{"compound": "indium aluminum arsenide (In3AlAs4)", "space_group": "No. 215", "system": "Al-site Ca (CaAl), ordered alloy, chemical potentials referenced to the elemental phases", "method": "rev-vdW-DF2 with HSE06 band edges", "remark": "not converged with the cell's size; not checked against measurements", "midgap formation energy [eV]": 0.39, "favoured charge state with the Fermi energy at the middle of the band gap [e]": -1}
{"compound": "GaAl3P4", "space_group": "P-43m", "system": "interstitial Ni, an ordered alloy, with the pure elements as reservoirs", "method": "rev-vdW-DF2 with HSE06 band edges", "remark": "a lower state may be missing; not checked against measurements", "midgap formation energy [eV]": 0.96, "favoured charge state with the Fermi energy at the middle of the band gap [e]": 0.00}